DFT results

[DFT (PBEsol)] ordered PbS0.2Se0.8 (R3m) (remark: without LO-TO splitting): highest optical phonon frequency at Γ = 233 cm^-1
[HSE12s+SOC] TiTaWAl (P4mm): mean atomic volume = 16.3 Å3/atom
[DFT (r2SCAN)] Al4Sb3Se (Pmm2), on the lattice of Sc4Sb3Se: mean distance to the closest neighbouring atom = 2.823 angstrom, mean bond length between the Al site and its 6 nearest neighbours = 2.916 angstrom
[TM] MgRuIrAl (F-43m): mean atomic volume = 13.8 Å3/atom
[MACE-MPA-0 (machine-learned potential)] CaPdGe (P63/mmc): minimum optical phonon frequency ω_min at the Γ point (imaginary modes negative) = 55.16 cm^-1
[PBE0] Ca4Se5Zn (R-3m): calculated energy gap = 3.59 eV
[optB88-vdW] SrZn2Pd3 (P6/mmm): E_f = -0.68 eV atom⁻¹
[MS1] C3Lu2N6 (C2/m) (remark: doubtful): reciprocal of the direction-averaged inverse hole effective mass = 1.428 mₑ